DFT results

[sX-LDA] 24R-SiC: calculated widest gap near the Fermi level = 2.271 eV, calculated gap between filled and empty levels = 2.271 eV; vs experiment: band gap = 2.73 eV (24R, indirect, exciton energy gap (exciton binding energy not added), low temperature, optical absorption and luminescence)
[HSE06] FePt2, (10-10) film, about 13 Å thick, with Cr for the outermost Fe: calculated band gap = 0.00 eV